compound  symmetry  system  theory  remark  result  measured
orthorhombic Zn2GaO2(BO3)  Pbam, No. 55  -  HSE  -  net magnetization 0.00 μB/atom  -
triclinic K7LaIrTa7O24  P1, No. 1  -  r²SCAN  -  heat of formation -2.85 eV atom⁻¹  -
hexagonal Mg-Zn compound Mg2Zn  P63/mmc, No. 194  (20-21) face  r²SCAN  -  work function 3.62 eV  -
hexagonal Ir-Al compound IrAl3  P63/mmc, No. 194  -  r²SCAN  -  theoretical band gap E_g 0.00 eV  -
B82-Zr2Al  P63/mmc, No. 194  -  r²SCAN  -  mean atomic volume 20.6 Å3/atom  -
BiAl3Te6  P-31c  -  r²SCAN  -  elastic shear modulus 6 GPa; Young's modulus of elasticity 14 GPa  -
NbMo4As4  I4/m  -  r²SCAN+rVV10  -  net magnetization 0.00 μB/atom  -
monoclinic LiB4N4  C2/m, No. 12  (201) face  r²SCAN+rVV10  -  γ_surf 0.40 J/m²  -
cubic tantalum chromium carbide (Ta3CrC4)  Pm-3m, No. 221  H interstitial  r²SCAN  in a cell of 16 atoms  interstitial hydrogen binding energy -1.74 eV; volume change on inserting one H atom 3.0 Å^3  -
Cu6Mg3As4S12  R3  (10-11) surface  r²SCAN  may be polar  γ_surf 0.48 J/m²  -
Eu3Sc4O9  R3  -  r²SCAN  -  bulk modulus B_0 138 GPa  -
triclinic GdY7Si8O28  P1, No. 1  -  HSE  -  theoretical band gap E_g 7.05 eV  -
PtTh2N2  P-3m1  -  r²SCAN+rVV10  -  heat of formation -1.66 eV atom⁻¹  -
RbNaCu2Te2  P-3m1  -  HSE06 with spin-orbit coupling  -  theoretical band gap E_g 1.36 eV  -
rhombohedral calcium tin selenide (CaSnSe2)  R-3m, No. 166  neutral Se monovacancy, Se-rich conditions  r²SCAN+rVV10  -  E_f 3.33 eV  -
tetragonal titanium silicide (Ti3Si2)  P4/mbm, No. 127  (201) face  r²SCAN  -  work function 4.34 eV  -
orthorhombic lanthanum bismuth aluminum oxide (LaBiAl2O6)  Cmc21, No. 36  -  r²SCAN  -  mean atomic volume 11.0 Å3/atom  -
hexagonal Ni-Ru-Zn compound Ni6RuZn  P-6m2, No. 187  H interstitial  r²SCAN  -  interstitial hydrogen binding energy -0.06 eV; volume change on inserting one H atom 1.9 Å^3; change in total magnetization of the cell upon insertion of one H atom -0.59 μ_B; net moment loss −ΔM on addition of one H atom 0.59 μ_B  -
SrCa3Cu4N4  P-4m2  -  HSE  -  theoretical smallest direct gap 1.20 eV; theoretical E_g^SOC 1.17 eV  -
Ru3Ge4As3  Im-3m  interstitial He  r²SCAN  -  change in total magnetization of the cell upon insertion of one He atom 0.00 μ_B  -
CuNi3Te4  C2/m  (11-2) surface, no spin  r²SCAN+rVV10  -  work function 4.73 eV  -
monoclinic Zr2GeO6  C2/c, No. 15  -  GGA-PBEsol  -  density ρ 5.99 g/cm3; energy above the convex hull of competing phases 29 meV per atom  -
Ruddlesden-Popper Sr3Fe2O6  I4/mmm  -  r²SCAN+U, quasi-harmonic to first order  -  r2SCAN+U mean linear CTE at 300 K 11.8 10⁻⁶/K; r2SCAN+U mean CLTE, 300 K to 1000 K 13.1 10⁻⁶/K; mode-averaged Gruneisen parameter ⟨γ⟩ at T = 300 K calculated with r²SCAN+U 1.68; thermal pressure coefficient (∂P/∂T)_V at 300 K (r2SCAN+U) 4.17 MPa/K  linear thermal expansion coefficient 20 10⁻⁶/K (Ruddlesden-Popper, 298 to 1173 K, oxygen-excess)
hexagonal barium monoaluminate  P63, No. 173  -  r²SCAN  -  E_ST (hole) 0.84 eV; single-particle level of the hole polaron measured from the VBM 2.20 eV; depth of the self-trapped hole level on O 2.20 eV  -